According to r²SCAN, an O atom (bonded to 2 Ga and 1 Zn; 3.09 Å from the defect) at interstitial H (charge -1; as H on metal; nearest metals Ga at 1.7 Å, Ga at 1.8 Å, Ga at 2.5 Å, In at 2.8 Å and Ga at 3.2 Å) in a-InGaZnO4 (cooling rate 270 K/ps) (remark: such values missed their lab check; a learned potential made the glass; usually not the lowest form at this charge; includes a lasting rearrangement of the glass) has a C_Q(¹⁷O) of 5.58 MHz and an electric-field-gradient (EFG) asymmetry η of 0.42.